Computed values

We ran DFT-PBE on a neutral silicon-on-niobium antisite in NbSi3C4 (space group P3m1, trigonal) (supercell of 32 atoms) and found that its electronic density of states near the Fermi level (within about 0.4 eV) is 0.193 states/eV per atom.